Computed values

r²SCAN predicts that LaRh2GaGe (space group I4mm) has a resistivity times mean free path, ρλ (along c) of 8.862 10⁻¹⁶ Ω m². r²SCAN gives Ba₃Sr (space group P4/mmm) a resistivity times mean free path, ρλ (along c) of 37.99 10⁻¹⁶ Ω m². PBEsol gives Sc₂S (space group P6₃/mmc) a resistivity times mean free path, ρλ (along c) of 9.114 10⁻¹⁶ Ω m². PBEsol predicts that HfLi (space group P4/nmm) has a resistivity times mean free path, ρλ (along c) of 18.56 10⁻¹⁶ Ω m². r²SCAN predicts that Y₂S (space group P6₃mc) (on the lattice of Sc2S) has a resistivity times mean free path, ρλ (along c) of 42.21 10⁻¹⁶ Ω m². r²SCAN predicts that AlSc₃Ru₂ (space group P4/mmm) has a resistivity times mean free path, ρλ (along c) of 19.47 10⁻¹⁶ Ω m². r²SCAN+rVV10 gives PtCuAl2 (space group P-6m2) a resistivity times mean free path, ρλ (along c) of 9.990 10⁻¹⁶ Ω m². r²SCAN predicts that Zr2Ga (space group P63/mmc) has a resistivity times mean free path, ρλ (along c) of 7.043 10⁻¹⁶ Ω m².